Computed values

amorphous In-Ga mixed oxide with a molar In-to-Ga ratio of 2:1, In atom (bonded to 5 O; 3.90 Å from the defect) at an O vacancy holding two H (charge 0; as two H on metals; the missing O was bonded to 1 In and 2 Ga; nearest metals Ga at 2.0 Å, Ga at 2.1 Å, In at 2.4 Å, In at 2.9 Å and Ga at 3.6 Å) by r2SCAN meta-GGA (remark: not checked against measurements; a learned potential made the glass; with the core hole its sign may differ) → initial-state In 1s core-level binding energy shift relative to the In average in the defect-free film 0.29 eV, initial-state contribution to the In 1s binding energy shift, referenced to the same atom with no defect present 0.08 eV
amorphous InGaZnO_x (In/Ga/Zn molar ratio 5/1/6), In atom (bonded to 6 O; 3.77 Å from the defect) at interstitial H (charge -1; as H on metal; nearest metals In at 1.8 Å, In at 1.9 Å, In at 2.8 Å, Ga at 3.1 Å and In at 3.5 Å) by r2SCAN meta-GGA (remark: not checked against measurements; a learned potential made the glass; usually not the lowest form at this charge; includes a lasting rearrangement of the glass; without the cell's charged background, about 0.2 eV higher per unit of positive charge; with the core hole its sign may differ) → initial-state In 1s core-level binding energy shift relative to the In average in the defect-free film -0.35 eV, initial-state contribution to the In 1s binding energy shift, referenced to the same atom with no defect present 0.03 eV
amorphous In-Ga-Zn oxide (In:Ga:Zn = 10:1:1), In atom (neighbours O at 2.08, 2.12, 2.13 and 2.25 Å; H at 1.76 Å; nearest metal In at 3.14 Å; 1.76 Å from the defect) at an O vacancy holding one H (charge +1; as H on metal; the missing O was bonded to 2 In and 1 Ga; nearest metals In at 1.8 Å, In at 2.2 Å, Ga at 2.8 Å, In at 3.2 Å and In at 3.6 Å) by r2SCAN meta-GGA (remark: not checked against measurements; a learned potential made the glass; without the cell's charged background, about 0.2 eV higher per unit of positive charge; with the core hole its sign may differ) → initial-state In 1s core-level binding energy shift relative to the In average in the defect-free film 0.53 eV, initial-state contribution to the In 1s binding energy shift, referenced to the same atom with no defect present 0.65 eV
amorphous-phase In2O3, In atom (bonded to 6 O; 3.55 Å from the defect) at an O vacancy with one H 3.8 Å away (charge -1; as H on metal; the missing O was bonded to 3 In; the metals nearest to the vacant site are In at 1.8 Å, In at 1.9 Å, In at 2.2 Å, In at 3.5 Å and In at 3.5 Å) by r2SCAN meta-GGA (remark: not checked against measurements; a learned potential made the glass; it may ionize in a larger cell; metals trap two of the electrons, and in HSE06 such forms are almost never as stable as charge +1; without the cell's charged background, about 0.2 eV higher per unit of positive charge; with the core hole its sign may differ) → initial-state In 1s core-level binding energy shift relative to the In average in the defect-free film -0.35 eV, initial-state contribution to the In 1s binding energy shift, referenced to the same atom with no defect present -0.01 eV
amorphous In-Zn mixed oxide with a molar In-to-Zn ratio of 1:2, In atom (bonded to 6 O; 3.91 Å from the defect) at an O vacancy holding one H (charge -1; as H on metal; the missing O was bonded to 1 In and 3 Zn; nearest metals Zn at 1.9 Å, Zn at 2.1 Å, In at 2.3 Å, Zn at 2.4 Å and Zn at 2.8 Å) by r2SCAN meta-GGA (remark: not checked against measurements; a learned potential made the glass; it may ionize in a larger cell; metals trap two of the electrons, and in HSE06 such forms are almost never as stable as charge +1; without the cell's charged background, about 0.2 eV higher per unit of positive charge; with the core hole its sign may differ) → initial-state In 1s core-level binding energy shift relative to the In average in the defect-free film 0.19 eV, initial-state contribution to the In 1s binding energy shift, referenced to the same atom with no defect present -0.17 eV
amorphous InGaZnO_x (In/Ga/Zn molar ratio 3/1/2), In atom (bonded to 6 O; 3.90 Å from the defect) at an O vacancy (charge +2; the missing O was bonded to 2 In and 1 Zn; nearest metals Zn at 2.2 Å, In at 2.3 Å, In at 2.4 Å, Zn at 2.7 Å and In at 3.0 Å) by r2SCAN meta-GGA (remark: not checked against measurements; a learned potential made the glass; includes a lasting rearrangement of the glass; without the cell's charged background, about 0.2 eV higher per unit of positive charge; with the core hole its sign may differ) → initial-state In 1s core-level binding energy shift relative to the In average in the defect-free film -0.05 eV, initial-state contribution to the In 1s binding energy shift, referenced to the same atom with no defect present 0.30 eV
amorphous InGaZnO_x (In/Ga/Zn molar ratio 2/3/1), In atom (bonded to 5 O and 1 H; to 6 O without the defect; 2.07 Å from the defect) at an O vacancy holding one H (charge +1; as H on metal; the missing O was bonded to 1 In, 2 Ga and 1 Zn; nearest metals Ga at 1.8 Å, Zn at 2.2 Å, In at 2.4 Å, Ga at 3.1 Å and Zn at 3.5 Å) by r2SCAN meta-GGA (remark: not checked against measurements; a learned potential made the glass; includes a lasting rearrangement of the glass; without the cell's charged background, about 0.2 eV higher per unit of positive charge; with the core hole its sign may differ) → initial-state In 1s core-level binding energy shift relative to the In average in the defect-free film 0.13 eV, initial-state contribution to the In 1s binding energy shift, referenced to the same atom with no defect present -0.10 eV
amorphous In-Ga mixed oxide with a molar In-to-Ga ratio of 3:1, In atom (bonded to 7 O; to 6 O without the defect; 2.70 Å from the defect) at interstitial H (charge +1; as a hydroxyl; nearest metals In at 2.7 Å, In at 2.7 Å, In at 2.8 Å, In at 2.9 Å and In at 3.0 Å) by r2SCAN meta-GGA (remark: not checked against measurements; a learned potential made the glass; includes a lasting rearrangement of the glass; without the cell's charged background, about 0.2 eV higher per unit of positive charge; with the core hole its sign may differ) → initial-state In 1s core-level binding energy shift relative to the In average in the defect-free film -0.03 eV, initial-state contribution to the In 1s binding energy shift, referenced to the same atom with no defect present 0.14 eV
amorphous-phase InGaZnO4, In atom (bonded to 6 O; 3.49 Å from the defect) at an O vacancy holding one H (charge -1; as H on metal; the missing O was bonded to 2 In, 1 Ga and 1 Zn; nearest metals In at 1.8 Å, Zn at 1.9 Å, Ga at 2.3 Å, In at 2.6 Å and Zn at 3.0 Å) by r2SCAN meta-GGA (remark: not checked against measurements; a learned potential made the glass; it may ionize in a larger cell; metals trap two of the electrons, and in HSE06 such forms are almost never as stable as charge +1; without the cell's charged background, about 0.2 eV higher per unit of positive charge; with the core hole its sign may differ) → initial-state In 1s core-level binding energy shift relative to the In average in the defect-free film 0.04 eV, initial-state contribution to the In 1s binding energy shift, referenced to the same atom with no defect present 0.07 eV
amorphous In-Zn oxide (In:Zn = 5:1), In atom (bonded to 5 O; to 6 O without the defect; 2.32 Å from the defect) at an O vacancy (charge 0; the missing O was bonded to 4 In; nearest metals In at 1.9 Å, In at 2.3 Å, In at 2.5 Å, In at 2.7 Å and Zn at 3.1 Å) by r2SCAN meta-GGA (remark: not checked against measurements; a learned potential made the glass; it may ionize in a larger cell; with the core hole its sign may differ) → initial-state In 1s core-level binding energy shift relative to the In average in the defect-free film 0.10 eV, initial-state contribution to the In 1s binding energy shift, referenced to the same atom with no defect present 0.23 eV
amorphous InGaZnO_x (In/Ga/Zn molar ratio 3/2/1), In atom (bonded to 6 O; 3.47 Å from the defect) at interstitial H (charge -1; as H on metal; nearest metals In at 1.8 Å, In at 2.2 Å, Zn at 2.8 Å, In at 3.2 Å and Ga at 3.4 Å) by r2SCAN meta-GGA (remark: not checked against measurements; a learned potential made the glass; usually not the lowest form at this charge; without the cell's charged background, about 0.2 eV higher per unit of positive charge; with the core hole its sign may differ) → initial-state In 1s core-level binding energy shift relative to the In average in the defect-free film -0.32 eV, initial-state contribution to the In 1s binding energy shift, referenced to the same atom with no defect present -0.22 eV
amorphous In-Zn mixed oxide with a molar In-to-Zn ratio of 2:1, In atom (with a share of the trapped electrons; neighbours O at 2.09, 2.14, 2.17 and 2.31 Å; nearest metal In at 2.83 Å; 2.7 Å from the defect) at interstitial H (charge -1; as a hydroxyl; nearest metals Zn at 2.4 Å, In at 2.6 Å, In at 2.7 Å, Zn at 2.8 Å and In at 2.9 Å) by r2SCAN meta-GGA (remark: not checked against measurements; a learned potential made the glass; it may ionize in a larger cell; metals trap two of the electrons, and in HSE06 such forms are almost never as stable as charge +1; includes a lasting rearrangement of the glass; without the cell's charged background, about 0.2 eV higher per unit of positive charge; with the core hole its sign may differ) → initial-state In 1s core-level binding energy shift relative to the In average in the defect-free film 0.33 eV, initial-state contribution to the In 1s binding energy shift, referenced to the same atom with no defect present 0.57 eV
amorphous In-Zn oxide (In:Zn = 1:5), In atom (bonded to 5 O; 2.73 Å from the defect) at interstitial H (charge +1; as a hydroxyl; nearest metals Zn at 2.4 Å, Zn at 2.5 Å, Zn at 2.5 Å, Zn at 2.6 Å and In at 2.7 Å) by r2SCAN meta-GGA (remark: not checked against measurements; a learned potential made the glass; without the cell's charged background, about 0.2 eV higher per unit of positive charge; with the core hole its sign may differ) → initial-state In 1s core-level binding energy shift relative to the In average in the defect-free film 0.10 eV, initial-state contribution to the In 1s binding energy shift, referenced to the same atom with no defect present 0.04 eV
amorphous In-Zn mixed oxide with a molar In-to-Zn ratio of 1:1, In atom (bonded to 6 O; 3.60 Å from the defect) at an O vacancy (charge +2; the missing O was bonded to 2 In and 2 Zn; nearest metals In at 2.2 Å, Zn at 2.3 Å, Zn at 2.5 Å, In at 2.7 Å and Zn at 2.9 Å) by r2SCAN meta-GGA (remark: not checked against measurements; a learned potential made the glass; includes a lasting rearrangement of the glass; without the cell's charged background, about 0.2 eV higher per unit of positive charge; with the core hole its sign may differ) → initial-state In 1s core-level binding energy shift relative to the In average in the defect-free film 0.06 eV, initial-state contribution to the In 1s binding energy shift, referenced to the same atom with no defect present 0.07 eV
amorphous InGaZnO_x (In/Ga/Zn molar ratio 2/1/3), In atom (bonded to 5 O; 3.78 Å from the defect) at an O vacancy holding one H (charge +1; as H on metal; the missing O was bonded to 1 In, 1 Ga and 1 Zn; nearest metals Zn at 1.9 Å, In at 2.2 Å, In at 3.0 Å, Zn at 3.1 Å and Zn at 3.1 Å) by r2SCAN meta-GGA (remark: not checked against measurements; a learned potential made the glass; includes a lasting rearrangement of the glass; without the cell's charged background, about 0.2 eV higher per unit of positive charge; with the core hole its sign may differ) → initial-state In 1s core-level binding energy shift relative to the In average in the defect-free film -0.35 eV, initial-state contribution to the In 1s binding energy shift, referenced to the same atom with no defect present -0.13 eV
amorphous InGaZnO_x (In/Ga/Zn molar ratio 1/3/6), In atom (neighbours O at 2.05, 2.05, 2.10 and 2.17 Å; nearest metal Ga at 3.22 Å; 2.55 Å from the defect) at an O vacancy (charge +2; the missing O was bonded to 3 In and 1 Zn; nearest metals Zn at 2.4 Å, In at 2.4 Å, In at 2.5 Å, In at 2.7 Å and In at 2.9 Å) by r2SCAN meta-GGA (remark: not checked against measurements; a learned potential made the glass; includes a lasting rearrangement of the glass; without the cell's charged background, about 0.2 eV higher per unit of positive charge; with the core hole its sign may differ) → initial-state In 1s core-level binding energy shift relative to the In average in the defect-free film 0.75 eV, initial-state contribution to the In 1s binding energy shift, referenced to the same atom with no defect present 0.46 eV
amorphous In-Ga oxide (In:Ga = 1:2), In atom (bonded to 4 O and 1 H; to 5 O without the defect; 2.12 Å from the defect) at an O vacancy with two H 3.5 and 4.1 Å away (charge 0; as two H on metals; the missing O was bonded to 1 In and 2 Ga; the metals nearest to the vacant site are Ga at 2.0 Å, In at 2.0 Å, Ga at 2.3 Å, In at 3.0 Å and In at 3.5 Å) by r2SCAN meta-GGA (remark: not checked against measurements; a learned potential made the glass; with the core hole its sign may differ) → initial-state In 1s core-level binding energy shift relative to the In average in the defect-free film 0.42 eV, initial-state contribution to the In 1s binding energy shift, referenced to the same atom with no defect present 0.42 eV
amorphous In-Ga-Zn oxide (In:Ga:Zn = 5:1:3), In atom (bonded to 6 O; 3.94 Å from the defect) at an O vacancy (charge 0; the missing O was bonded to 2 In and 2 Zn; nearest metals Zn at 1.5 Å, In at 1.9 Å, In at 2.0 Å, Zn at 2.9 Å and Zn at 3.5 Å) by r2SCAN meta-GGA (remark: not checked against measurements; a learned potential made the glass; the structure isn't a minimum in HSE06; with the core hole its sign may differ) → initial-state In 1s core-level binding energy shift relative to the In average in the defect-free film -0.09 eV, initial-state contribution to the In 1s binding energy shift, referenced to the same atom with no defect present -0.06 eV
amorphous InGaZnO_x (In/Ga/Zn molar ratio 3/1/1), In atom (bonded to 5 O; to 6 O without the defect; 2.82 Å from the defect) at interstitial H (charge -1; as H on metal; nearest metals In at 1.8 Å, In at 2.2 Å, In at 2.8 Å, Ga at 3.6 Å and In at 3.6 Å) by r2SCAN meta-GGA (remark: not checked against measurements; a learned potential made the glass; the structure isn't a minimum in HSE06; usually not the lowest form at this charge; includes a lasting rearrangement of the glass; without the cell's charged background, about 0.2 eV higher per unit of positive charge; with the core hole its sign may differ) → initial-state In 1s core-level binding energy shift relative to the In average in the defect-free film 0.06 eV, initial-state contribution to the In 1s binding energy shift, referenced to the same atom with no defect present 0.26 eV
amorphous In-Zn mixed oxide with a molar In-to-Zn ratio of 1:3, In atom (bonded to 6 O; 3.65 Å from the defect) at interstitial H (charge -1; as H on metal; nearest metals Zn at 1.6 Å, Zn at 2.4 Å, Zn at 2.4 Å, Zn at 2.7 Å and Zn at 3.2 Å) by r2SCAN meta-GGA (remark: not checked against measurements; a learned potential made the glass; usually not the lowest form at this charge; includes a lasting rearrangement of the glass; without the cell's charged background, about 0.2 eV higher per unit of positive charge; with the core hole its sign may differ) → initial-state In 1s core-level binding energy shift relative to the In average in the defect-free film 0.18 eV, initial-state contribution to the In 1s binding energy shift, referenced to the same atom with no defect present -0.03 eV
amorphous InGaZnO_x (In/Ga/Zn molar ratio 4/1/1), In atom (with a share of the trapped electrons; neighbours O at 2.14, 2.18, 2.19, 2.19 and 2.38 Å; nearest metal In at 2.79 Å; 2.05 Å from the defect) at an O vacancy (charge 0; the missing O was bonded to 4 In; nearest metals In at 2.0 Å, In at 2.1 Å, In at 2.5 Å, In at 2.7 Å and Ga at 3.4 Å) by r2SCAN meta-GGA (remark: not checked against measurements; a learned potential made the glass; with the core hole its sign may differ) → initial-state In 1s core-level binding energy shift relative to the In average in the defect-free film 0.26 eV, initial-state contribution to the In 1s binding energy shift, referenced to the same atom with no defect present 0.43 eV
amorphous InGaZnO_x (In/Ga/Zn molar ratio 2/1/1), In atom (bonded to 6 O; 3.75 Å from the defect) at an O vacancy (charge +2; the missing O was bonded to 3 In and 1 Zn; nearest metals In at 2.2 Å, In at 2.4 Å, In at 2.4 Å, Zn at 2.9 Å and Ga at 3.5 Å) by r2SCAN meta-GGA (remark: not checked against measurements; a learned potential made the glass; includes a lasting rearrangement of the glass; without the cell's charged background, about 0.2 eV higher per unit of positive charge; with the core hole its sign may differ) → initial-state In 1s core-level binding energy shift relative to the In average in the defect-free film -0.29 eV, initial-state contribution to the In 1s binding energy shift, referenced to the same atom with no defect present 0.12 eV